Computed values

crystal; symmetry; system; method; result; experiment
tetragonal SiO2 (silicon(IV) oxide); I-42d; Si-site Mg, 1 in 16; r2SCAN meta-GGA; "calculated widest gap near the Fermi level 5.455 eV; calculated gap between filled and empty levels 0.599 eV"; undoped SiO2 (amorphous, fused silica): band gap 9.0 eV (298 K)
triclinic Os3Ag3K3I2Cl16; P1; close pair; HSE06 hybrid DFT; "calculated widest gap near the Fermi level 1.464 eV; calculated gap between filled and empty levels 1.215 eV; net spin moment of the cell 6 μB; largest spin moment on one atom 1.353 μB"; -
cubic CoThSb; F-43m; -; HSE06 hybrid DFT; "calculated widest gap near the Fermi level 1.143 eV; calculated gap between filled and empty levels 1.143 eV"; -
monoclinic CsBC4N4; C2/c; neutral C vacancy, 40-atom cell; DD-r²SCANH; "calculated widest gap near the Fermi level 8.945 eV; calculated gap between filled and empty levels 8.945 eV; net spin moment of the cell 2 μB; largest spin moment on one atom 1.294 μB"; -
tetragonal MgIn2Se4 (magnesium indium selenide); P-42m; -; HSE06 hybrid DFT; "calculated widest gap near the Fermi level 2.037 eV; calculated gap between filled and empty levels 2.037 eV"; -
Al5PAsSb3; R3m; Zn substituting for Al (next to 3 P and 1 Sb), 1 in 20; r²SCAN+rVV10; "calculated widest gap near the Fermi level 0.928 eV; calculated gap between filled and empty levels 0.000 eV"; -
triclinic PdK4P2S8; P-1; -; RS-DDH; "calculated widest gap near the Fermi level 3.552 eV; calculated gap between filled and empty levels 3.552 eV"; -
akimotoite (MgSiO3); R-3; Br substituting for O, 2.38% Br; HSE06 hybrid DFT; "calculated widest gap near the Fermi level 4.290 eV; calculated gap between filled and empty levels 2.233 eV; net spin moment of the cell 1 μB; largest spin moment on one atom 0.174 μB"; undoped MgSiO3 (enstatite, Pbca): band gap 8.8 eV (300 K, normal-incidence specular reflectance)
rhombohedral W2Ba3O9; R-3c; -; HSE06 hybrid DFT; "calculated widest gap near the Fermi level 5.022 eV; calculated gap between filled and empty levels 5.022 eV"; -
monoclinic Cd7MgSe3Te5; Cm; Se-site As (site 1 of 2), 1 in 6; HSE06 hybrid DFT; "calculated widest gap near the Fermi level 1.306 eV; calculated gap between filled and empty levels 0.000 eV"; -
tetragonal AuK5O2Te; P4/mmm; -; mTASK; "calculated widest gap near the Fermi level 3.598 eV; calculated gap between filled and empty levels 3.598 eV"; -
monoclinic SnGa2Mg3O8; Cm; Mg-site Cu (site 1 of 3), 1 in 6; HSE06 hybrid DFT; "calculated widest gap near the Fermi level 3.166 eV; calculated gap between filled and empty levels 3.166 eV; net spin moment of the cell 1 μB; largest spin moment on one atom 0.790 μB"; -